First-principles data

Crystal	Symmetry	Method	Remark	Maximum zone-center phonon frequency (no LO-TO splitting) [cm^-1]
Sr3Au4Al2	C2/m	PET-OMAD-S (machine-learned potential)	without LO-TO splitting	268
IrPdZnSn	I-4m2	SevenNet-0 (machine-learned potential)	without LO-TO splitting	148
MoMnP₂	P6₃/mmc	MACE-MPA-0 (machine-learned potential)	without LO-TO splitting	292
NaYTl2Cl6	R-3	DFT (PBEsol)	without LO-TO splitting	272